DFT results

According to HSE06, Co3(AsO4)2 in I-4 has a max abs(m) in Co atomic spheres of 2.66 μB.
According to r2SCAN, VCr2Ge in P42/mmc has a Bader volume averaged over V sites of 10.8 Å3, a Bader volume averaged over Cr sites of 11.7 Å3 and a Bader volume averaged over Ge sites of 16.8 Å3.
According to r2SCAN, UNi2Ge2 in I4/mmm has an imaginary part of the interband dielectric function at 0.5 eV of 25, an imaginary part of the interband dielectric function at 0.75 eV of 48, an imaginary part of the interband dielectric function at 1 eV of 52, an imaginary part of the interband dielectric function at 1.25 eV of 31, an imaginary part of the interband dielectric function at 1.5 eV of 17 and an imaginary part of the interband dielectric function at 2 eV of 14.
At the r2SCAN+rVV10 level, C8H3BrS3 in P2_1/c shows an electric field gradient Vzz at Br of 76.6 ×10²¹ V/m², an electric field gradient asymmetry η at the bromine nucleus of 0.07, a Br NQCC (absolute value) of 571 MHz and a highest zero-field quadrupole resonance frequency of the Br nuclei of 286 MHz.